First-principles data

Calculations on orthorhombic Ag1 Br1 Cl5 Cs2 Cu1 (space group Fmm2, no. 42) with rSCAN (remark: doubtful: it includes the strain energy of another functional's geometry) yield an excess enthalpy over a mechanical mixture of I4/mmm Cs₂AgCuBr₆ and I4/mmm Cs₂AgCuCl₆ of -1.985 meV atom⁻¹.
Calculations on orthorhombic Ag1 Br3 Cl3 Cs2 Cu1 (space group Fmm2, no. 42) with HSE (remark: doubtful: it includes the strain energy of another functional's geometry) yield an excess enthalpy over a mechanical mixture of I4/mmm Cs₂AgCuBr₆ and I4/mmm Cs₂AgCuCl₆ of -1.197 meV atom⁻¹.